Task: estimate the PBE+D3 result for a sheet of AlGaSe2 (remark: doubtful: it includes the strain energy of another functional's geometry).
Answer: mixing enthalpy ΔH_mix with respect to GaSe and AlSe in the same 2D structure -17.10 meV atom⁻¹